## gamma-TiAl (P4/mmm)
PET-OMAD-S (machine-learned potential) results
shear modulus (Hill average): 62.60 GPa
Young's modulus (Hill average): 157.1 GPa
elastic constant C11: 171.3 GPa
elastic constant C12: 59.09 GPa
elastic constant C13: 83.79 GPa
elastic constant C33: 167.8 GPa
measured: TiAl (L1_0 (gamma), P4/mmm): Young's modulus = 176.9 GPa (polycrystal, 298 K, single-phase, composition off-stoichiometric, as extruded, tensile test); TiAl (γ, P4/mmm): shear modulus = 70.1 GPa

## TiSn₂S₅Se (P3m1)
rVV10 results
shear modulus (Hill average): 21.06 GPa
Young's modulus (Hill average): 53.24 GPa
elastic constant C11: 117.4 GPa
elastic constant C12: 33.60 GPa
elastic constant C13: 15.35 GPa

## Cd₂SnGeBr₈ (P1̄)
rVV10 results
shear modulus (Hill average): 9.10 GPa
Young's modulus (Hill average): 23.83 GPa
highest zone-centre vibration of the computed cell: 166.0 cm⁻¹
energy of mixing from CdGeBr4 and CdSnBr4 in the C2/m structure: 2.793 meV/atom
Poisson's ratio (Hill average): 0.310

## SrPdRhGe₂ (I4̄m2)
PET-OMat-S (machine-learned potential) results
shear modulus (Hill average): 28.16 GPa
Young's modulus (Hill average): 74.50 GPa
elastic constant C11: 116.4 GPa
elastic constant C12: 31.62 GPa
elastic constant C13: 60.06 GPa
elastic constant C33: 93.95 GPa

## SrYSi (I4/mmm)
PET-OMAD-S (machine-learned potential) results
shear modulus (Hill average): 27.72 GPa
Young's modulus (Hill average): 67.84 GPa
elastic constant C11: 75.47 GPa
elastic constant C12: 25.16 GPa
elastic constant C13: 21.39 GPa
elastic constant C33: 81.70 GPa

## ScGa₃N₃As (P3m1)
SevenNet-l3i5 (machine-learned potential) results
shear modulus (Hill average): 30.10 GPa
Young's modulus (Hill average): 82.21 GPa
elastic constant C11: 133.5 GPa
elastic constant C12: 61.36 GPa
elastic constant C13: 96.57 GPa
elastic constant C33: 182.6 GPa

## V4LiCuC2 (P-6m2)
PET-MAD-S 1.6 (machine-learned potential) results
shear modulus (Hill average): 50.66 GPa
Young's modulus (Hill average): 132.8 GPa
elastic constant C11: 270.1 GPa
elastic constant C12: 82.11 GPa
elastic constant C13: 52.07 GPa
elastic constant C33: 172.7 GPa

## Ca₂CdSO₆ (R3̄)
CHGNet 0.3.0+D3(BJ) (machine-learned potential) results
shear modulus (Hill average): 42.56 GPa
Young's modulus (Hill average): 117.5 GPa
Poisson's ratio (Hill average): 0.380
longitudinal speed of sound in a polycrystal: 6.904 km/s
transverse speed of sound in a polycrystal: 3.038 km/s
elastic Debye temperature: 451.8 K

## Ba₂SrNP (P4/mmm)
optPBE-vdW results
shear modulus (Hill average): 29.90 GPa
Young's modulus (Hill average): 73.00 GPa
elastic constant C11: 89.52 GPa
elastic constant C12: 19.37 GPa
elastic constant C13: 18.19 GPa
elastic constant C33: 102.1 GPa

## CaLaSi₂ (Amm2)
PET-OMat-S (machine-learned potential) results
shear modulus (Hill average): 37.32 GPa
Young's modulus (Hill average): 92.65 GPa
Poisson's ratio (Hill average): 0.241
longitudinal speed of sound in a polycrystal: 5.267 km/s
transverse speed of sound in a polycrystal: 3.076 km/s
elastic Debye temperature: 348.5 K

## NbPtNi4 (F-43m)
PET-OMat-S (machine-learned potential) results
shear modulus (Hill average): 108.7 GPa
Young's modulus (Hill average): 280.8 GPa
elastic constant C11: 354.9 GPa
elastic constant C12: 159.5 GPa
elastic constant C44: 116.7 GPa
Poisson's ratio (Hill average): 0.292

## ZrTa2Al4 (I4/mmm)
DFT-PBEsol results
shear modulus (Hill average): 95.94 GPa
Young's modulus (Hill average): 235.2 GPa
elastic constant C11: 244.1 GPa
elastic constant C12: 107.9 GPa
elastic constant C13: 76.95 GPa
elastic constant C33: 273.7 GPa

## Ga₂BiSb (P4̄m2)
DFT-PBEsol results
shear modulus (Hill average): 24.58 GPa
Young's modulus (Hill average): 62.65 GPa
highest zone-centre vibration of the computed cell: 203.7 cm⁻¹
energy of mixing from GaSb and GaBi in the F-43m structure: 6.882 meV/atom
Poisson's ratio (Hill average): 0.275
longitudinal speed of sound in a polycrystal: 3.491 km/s

## In₃Ga₄P₄As₃ (R3m)
PET-MAD-S 1.6 (machine-learned potential) results
shear modulus (Hill average): 35.62 GPa
Young's modulus (Hill average): 90.56 GPa
elastic constant C11: 116.0 GPa
elastic constant C12: 41.15 GPa
elastic constant C13: 34.71 GPa
elastic constant C33: 141.4 GPa

## MgZr₂O₅ (Cmcm)
rigid-ion Morse (force field) results
shear modulus (Hill average): 68.67 GPa
Young's modulus (Hill average): 180.4 GPa
Poisson's ratio (Hill average): 0.314
longitudinal speed of sound in a polycrystal: 7.665 km/s
transverse speed of sound in a polycrystal: 3.992 km/s
elastic Debye temperature: 554.3 K

## Ir2CuAl (P4mm)
PET-MAD-S 1.6 (machine-learned potential) results
shear modulus (Hill average): 98.02 GPa
Young's modulus (Hill average): 256.7 GPa
elastic constant C11: 310.5 GPa
elastic constant C12: 171.0 GPa
elastic constant C13: 200.4 GPa
elastic constant C33: 258.9 GPa

## Mo₃Pt₂Cu₃ (P4̄m2)
PET-OMat-S (machine-learned potential) results
shear modulus (Hill average): 67.78 GPa
Young's modulus (Hill average): 183.2 GPa
elastic constant C11: 246.4 GPa
elastic constant C12: 177.7 GPa
elastic constant C13: 184.8 GPa
elastic constant C33: 264.6 GPa

## Ni₅In (P6̄2m)
DFT-r2SCAN results
remark: doubtful
shear modulus (Hill average): 59.58 GPa
Young's modulus (Hill average): 160.3 GPa
elastic constant C11: 241.7 GPa
elastic constant C12: 141.0 GPa
elastic constant C13: 120.2 GPa
elastic constant C33: 318.8 GPa

## TaWRu₄Pt₂ (C2/m)
PET-MAD-S 1.6 (machine-learned potential) results
shear modulus (Hill average): 149.5 GPa
Young's modulus (Hill average): 378.8 GPa
Poisson's ratio (Hill average): 0.267
longitudinal speed of sound in a polycrystal: 5.340 km/s
transverse speed of sound in a polycrystal: 3.011 km/s
elastic Debye temperature: 408.1 K

## TaZn₂ (I4/mmm)
PET-OMAD-S (machine-learned potential) results
shear modulus (Hill average): 63.79 GPa
Young's modulus (Hill average): 166.3 GPa
Poisson's ratio (Hill average): 0.304
longitudinal speed of sound in a polycrystal: 4.413 km/s
transverse speed of sound in a polycrystal: 2.343 km/s
elastic Debye temperature: 317.2 K

## MgSc₂ZrN₄ (I4̄2m)
MACE-MPA-0 (machine-learned potential) results
shear modulus (Hill average): 45.20 GPa
Young's modulus (Hill average): 121.0 GPa
elastic constant C11: 157.0 GPa
elastic constant C12: 107.0 GPa
elastic constant C13: 107.2 GPa
elastic constant C33: 170.2 GPa

## CaInAlS4 (Cmcm)
PET-MAD-S 1.6 (machine-learned potential) results
shear modulus (Hill average): 19.33 GPa
Young's modulus (Hill average): 51.94 GPa
Poisson's ratio (Hill average): 0.344
longitudinal speed of sound in a polycrystal: 5.164 km/s
transverse speed of sound in a polycrystal: 2.521 km/s
elastic Debye temperature: 291.5 K

## MgAg₂Al₂ (C2/m)
EAM (force field) results
remark: doubtful: it relaxed to a cell whose proportions differ from the given one's by over 8%
shear modulus (Hill average): 18.16 GPa
Young's modulus (Hill average): 50.73 GPa
Poisson's ratio (Hill average): 0.397
longitudinal speed of sound in a polycrystal: 4.464 km/s
transverse speed of sound in a polycrystal: 1.847 km/s
elastic Debye temperature: 235.9 K

## K2Li2SnTe4 (Fmm2)
MACE-MPA-0+D3(BJ) (machine-learned potential) results
shear modulus (Hill average): 12.26 GPa
Young's modulus (Hill average): 30.75 GPa
Poisson's ratio (Hill average): 0.254
longitudinal speed of sound in a polycrystal: 2.937 km/s
transverse speed of sound in a polycrystal: 1.686 km/s
elastic Debye temperature: 177.8 K